We ran r2SCAN on interstitial O near the interface of orthorhombic HfO2(100) on amorphous SiO2 (0.1 Å into the orthorhombic HfO2 from interface 1, bonded to 4 Hf at charge +1, bonded to 3 Hf at charge -2) (remark: one site in one model; the defect moves or rebonds away from this site; the same calculation in HSE06 missed its lab check) and found that its ε(+1/0) above the valence band of orthorhombic-phase HfO2 is 0.82 eV.